Calculated properties

Compound  Space group  System  Method  Remark  Result
amorphous In-Ga oxide (In:Ga = 2:1)  -  In atom (bonded to 7 O; 3.90 Å from the defect) at an O vacancy (charge 0; the missing O was bonded to 4 In; nearest metals In at 1.8 Å, In at 1.9 Å, In at 2.4 Å, In at 2.5 Å and Ga at 3.5 Å)  HSE06 on r2SCAN geometries  such values missed their lab check, which had only other elements; a learned potential made the glass  nuclear quadrupole interaction constant C_Q(¹¹⁵In) -254 MHz
Ir  Fm-3m  cleavage through a sheet of Ru on Ir sites in the (111) plane, 3.91 Ru per nm² or 1 per 4 primitive cells of the plane, neutral cell, cut between atomic planes 2.22 Å apart  DFT-r2SCAN  not checked against measurements; may be of another magnetic state  relaxed work of separation W_sep (both surfaces combined) 5.20 J m-2
a free-standing (001) film of 6 cation layers cut from monoclinic (P21/c) ZrO2  -  2×1 cell, bare, doped with 1 Ce for Zr per 54 Å² cell, dopants in the middle layers  one-shot HSE06 on r2SCAN+rVV10 orbitals and geometries  not checked against measurements  E_sol(Ce) per Ce, fluorite CeO2 absorbed, monoclinic ZrO2 expelled 0.522 eV per Ce
clean Mo(110)  -  band of the bend of CH bonded to two C and Mo (mixed with the bend of CH bonded to two C and two Mo; the 3rd highest in wavenumber of 6 such; 2 modes per cell) at the reacting site after the step aniline → NHPh* + H* (aniline dissociates at a bond to H), 1.1 nm² cell  rev-vdW-DF2  not checked against measurements; the product may have lower forms  IR intensity per cell with the field normal to the surface 0.2 km/mol
C54 TiSi2 (131) twin boundary with Co substituting for Si  -  1.37 solute atoms per nm², with a the shortest axis and c the longest  DFT-r2SCAN  not checked against measurements  segregation energy from the same sort of site in bulk TiSi2 (negative if bound) at the most stable site -1.22 eV
cubic Y2O3  -  oxygen vacancy defect next to a calcium-for-yttrium substitution (VO–CaY), in its lowest form at each charge  DD-r2SCAN  not checked against measurements  lowest eigenvalue of the elastic dipole tensor in charge state -1, with the Fermi level at the VBM (positive for lattice expansion) 3.0 eV; median eigenvalue of Pij for q = -1 and EF = Ev (positive = lattice expansion) 3.7 eV; P1 in the -1 charge state for EF = Ev (elastic dipole principal values ordered P1 ≥ P2 ≥ P3, positive for dilatation of the crystal) 6.1 eV
a-Ga-Zn-O (cation ratio Ga:Zn = 1:2)  -  Zn atom (bonded to 3 O and 1 H; to 4 O without the defect; 1.99 Å from the defect) at an O vacancy holding two H (charge 0; as two H on metals; the missing O was bonded to 1 Ga and 3 Zn; nearest metals Ga at 1.7 Å, Zn at 2.2 Å, Zn at 2.4 Å, Zn at 2.5 Å and Zn at 3.3 Å)  DFT-r2SCAN  not checked against measurements; a learned potential made the glass; includes a lasting rearrangement of the glass; with the core hole its sign may differ  Zn 1s BE shift (initial state only) vs. mean Zn BE of the defect-free film 0.13 eV; initial-state zinc 1s core-electron binding energy minus that of the same atom without the defect 0.70 eV
monoclinic HfO2  P2_1/c, #14  tungsten-for-hafnium substitution next to a strontium-for-hafnium substitution (WHf–SrHf), charge -2, spin 1, about C1 symmetry, nucleus: Hf with 7 O at 1.95 to 2.35 Å, 3.43 Å from the atom with the most spin  r2SCAN on HSE06 geometries  -  Voronoi atomic spin population ρ 0.019 electrons
single C atom inserted into amorphous Ru80P20  -  in one cell, at the most stable site, with nearby atoms Ru 1.94, Ru 1.98, Ru 2.05, Ru 2.10, Ru 2.15, Ru 2.37 Å away  DFT-r2SCAN  a learned potential made the glass  lowest of the three local vibrational mode (LVM) frequencies of C in the frozen host 380 1/cm; ν2 of C (fixed host, ν1 ≤ ν2 ≤ ν3) 504 1/cm; C vibrational frequency (frozen host, highest of three modes) 740 1/cm
monoclinic ZrO2  P2_1/c, #14  manganese-for-zirconium substitution (MnZr), charge -1, spin 2, about C1 symmetry, nucleus: O with 1 Mn at 1.89 Å and 2 Zr at 2.06 to 2.15 Å, 1.89 Å from the atom with the most spin  DFT-HSE06  -  isotropic part of the ¹⁷O hyperfine tensor 1.38 MHz; ¹⁷O anisotropic HFCC A_aniso (A∥ = A_iso + 2A_aniso) 2.22 MHz; ¹⁷O quadrupolar coupling constant CQ -3.26 MHz; EFG asymmetry parameter η 0.26; Voronoi atomic spin population ρ 0.007 electrons; s contribution to the site's PAW-sphere spin magnetisation -0.001 electrons
amorphous In-Ga-Zn oxide (In:Ga:Zn = 2:3:1)  -  In atom (with a share of the trapped electrons; neighbours O at 2.14, 2.15 and 2.17 Å; nearest metal Ga at 2.69 Å; 1.69 Å from the defect) at an O vacancy (charge 0; the missing O was bonded to 1 In and 2 Ga; nearest metals Ga at 1.6 Å, In at 1.7 Å, Ga at 2.8 Å, Ga at 3.2 Å and Ga at 3.6 Å)  DFT-r2SCAN  a learned potential made the glass; includes a lasting rearrangement of the glass  change in atomic-sphere s occupancy Δns (same atom, with the defect minus without) 0.13
HfO2 (polar orthorhombic, No. 29) doped with Sc and P on 3.12% and 3.12% of the cation sites respectively  -  stress-free, one quasi-random Hf30ScPO64 cell, uniform polarization reversal with oxygen crossing the cation planes, through Pbcm  DFT (LDA)  not checked against measurements  polarisation switching barrier 165.3 meV per formula unit; reaction energy of polarization switching, E_final − E_initial, without dopant rearrangement 0.1 meV per formula unit; spontaneous polarization Ps (half the switched charge along c) 73.7 μC cm⁻²